Cl$_6$Rb$_2$U [#12]; hybrid DFT (HSE06); highest U on-site moment magnitude within atom-centered spheres: 1.87 Bohr magnetons
Ba$_2$Cu$_2$F$_{11}$Y [#145]; hybrid DFT (HSE06); highest Cu on-site moment magnitude within atom-centered spheres: 0.82 Bohr magnetons